r2SCAN gives Ga5Ir2 [C2/c, no. 15] an elastic constant C44 of 74.1 GPa, an elastic constant C55 of 79.4 GPa, an elastic constant C66 of 68.8 GPa, an elastic constant C15 of 17.1 GPa, an elastic constant C25 of 14.8 GPa and an elastic constant C35 of 43.1 GPa.
r2SCAN gives AcPd4Cd [F-43m] a n(Ac 6d) per atom summed over filled states of 2.5, a DOS-weighted average of E − EF over occupied Ac 6d states of -2.51 eV, a n(Ac 5f) per atom summed over filled states of 0.5, a DOS-weighted average of E − EF over occupied Ac 5f states of -2.42 eV, a n(Pd 4d) per atom summed over filled states of 9.3 and a DOS-weighted average of E − EF over occupied Pd 4d states of -2.50 eV.